Simulation summary

compound  symmetry  case  theory  average distance from Ni to its 8 nearest neighbors [angstrom]
CoFeMnNi  Pmmn, orthorhombic  superlattice, 1/1 stacking  DFT (PBE)  2.469